DFT results

trigonal Hf1 I6 Ru1 (P-31m) / B1WC / theoretical minimum direct band gap 2.397 eV